Calculated properties

LDA gives Sr2AsCl (R-3m) an electron effective mass m* of 0.40 mₑ.
SCAN gives H2MgHgO2F2 (Pm) an electron effective mass m* of 0.46 mₑ.
AM05 gives CsKMg2SbAs (Imm2) an electron effective mass m* of 0.15 mₑ.
LDA+U gives Mn2GeI6 (P-31m) (remark: not the ground state) an electron effective mass m* of 1.44 mₑ.
HSE12 gives a sheet of hexagonal MoTe₂ (#187) (thickness 1 layer) an electron effective mass m* of 0.43 mₑ.
PBEsol predicts that tetragonal Fr₄TlBr₅ (#79) (remark: doubtful) has an electron effective mass m* of 0.93 mₑ.
HSE06 gives ZnHfO3 (R-3) an electron effective mass m* of 0.41 mₑ.
LDA gives a sheet of InSbS3 (C2/m) (2 layers) an electron effective mass m* of 0.33 mₑ.
TASK gives orthorhombic InAl₄P₂As₃ (#44) an electron effective mass m* of 0.39 mₑ.
LDA gives tetragonal YAgS₂ (#113) an electron effective mass m* of 0.53 mₑ.
HSE12s gives monoclinic In₄Se₃S (#10) an electron effective mass m* of 0.15 mₑ.
r²SCAN predicts that triclinic BaCu₂Sb₂Se₆ (#2) has an electron effective mass m* of 0.41 mₑ.